trirutile Li$_{2}$TiF$_{6}$, [100] axis strained uniaxially by -0.5% | SevenNet-l3i5 (machine-learned potential) | E(ε) − E(0) 0.052 meV per atom | longitudinal stress in uniaxial tension (+) or compression (−) -0.296 GPa
AsPN$_{2}$Cl$_{4}$ (space group No. 8), [010] axis strained uniaxially by +1.5% | PBE+D3(BJ) | E(ε) − E(0) 0.060 meV per atom | longitudinal stress in uniaxial tension (+) or compression (−) 0.179 GPa
Tl$_{2}$SnCl$_{6}$ (space group No. 225), biaxial ε$_{∥}$ = -2.4%, (001) plane | GGA-PBEsol | E(ε) − E(0) 2.955 meV per atom | average of the two in-plane principal stresses (tension taken as positive) -0.799 GPa
zinc-blende GaAs (space group No. 216), biaxial ε$_{∥}$ = -2%, (001) plane | GFN1-xTB (tight binding) | E(ε) − E(0) 5.242 meV per atom | average of the two in-plane principal stresses (tension taken as positive) -1.802 GPa
Ba$_{2}$TiSnO$_{6}$ (space group No. 25), [001] axis strained uniaxially by +0.5% | GGA-PBE | E(ε) − E(0) 0.106 meV per atom | longitudinal stress in uniaxial tension (+) or compression (−) 0.681 GPa
niccolite (NiAs), biaxial ε$_{∥}$ = -1.6%, (0001) plane | SevenNet-0 (machine-learned potential) | E(ε) − E(0) 4.474 meV per atom | average of the two in-plane principal stresses (tension taken as positive) -3.096 GPa
Y2ScInN4 (space group P2/m), -1.6% biaxial strain in the (001) plane | PET-OMat-S (machine-learned potential) | E(ε) − E(0) 8.169 meV per atom | average of the two in-plane principal stresses (tension taken as positive) -6.155 GPa
WSSe, isolated sheet, isotropic in-plane strain of -1.6% | GFN1-xTB (tight binding) | E(ε) − E(0) 6.567 meV per atom | average in-plane stress σ$_{2D}$ (+ tensile, − compressive) -2.232 N/m
ScAlN$_{2}$ (space group No. 12), (001) biaxial strain, ε$_{∥}$ = +3%, ε$_{⊥}$ = 0 | GGA-PBEsol | E(ε) − E(0) 28.20 meV per atom | average of the two in-plane principal stresses (tension taken as positive) 14.47 GPa
Sc$_{2}$InHf$_{2}$N$_{5}$ (space group No. 166), [11$\bar{2}$0] axis strained uniaxially by -1% | GGA-PBE | E(ε) − E(0) 1.363 meV per atom | longitudinal stress in uniaxial tension (+) or compression (−) -3.223 GPa
CoFe (space group No. 65), [100] axis strained uniaxially by +3% | MEAM (force field) | E(ε) − E(0) 2.897 meV per atom | longitudinal stress in uniaxial tension (+) or compression (−) 2.636 GPa
GeS2 (space group Ibam), +2.4% biaxial strain in the (001) plane | PET-OMat-S+D3(BJ) (machine-learned potential) (remark: doubtful: it relaxed to a cell whose proportions differ from the given one's by over 8%) | E(ε) − E(0) 2.265 meV per atom | average of the two in-plane principal stresses (tension taken as positive) 0.567 GPa